r²SCAN gives Ag2NiSn [P3m1] a formation energy of 0.20 eV/atom.
MACE-MPA-0 (machine-learned potential) gives Li4Cu5 [I4/mmm] a formation energy of -0.04 eV/atom.
r²SCAN gives Hg4Sn2S3Te3 [P3m1] a formation energy of -0.12 eV/atom.
r²SCAN predicts that SrPdS2O [Cmcm] has a formation energy of -1.15 eV/atom.
optB88-vdW gives Lu6CN2 [C2/m] (remark: doubtful: it includes the strain energy of another functional's geometry) a formation energy of -1.05 eV/atom.
r²SCAN predicts that Li2NbVS4 [P-6m2] has a formation energy of -1.42 eV/atom.
RPA@r2SCAN predicts that NaCdPbSb [F-43m] has a formation energy of -0.11 eV/atom.
HSE06 gives In2SnGeO7 [Cm] a formation energy of -1.66 eV/atom.